First-principles data

Ba2RhTeO6 [R-3m], hole-type charge carriers
functional: HSE06 + SOC
S (600 K, doping 1e+18 cm⁻³): 519 uV/K
S (600 K, doping 1e+19 cm⁻³): 322 uV/K
S (600 K, doping 1e+20 cm⁻³): 132 uV/K
S (600 K, doping 1e+21 cm⁻³): 63 uV/K

MgGaAlSe4 [I-4], holes
functional: r2SCAN + SOC
S (600 K, doping 1e+18 cm⁻³): 745 uV/K
S (600 K, doping 1e+19 cm⁻³): 546 uV/K
S (600 K, doping 1e+20 cm⁻³): 350 uV/K
S (600 K, doping 1e+21 cm⁻³): 170 uV/K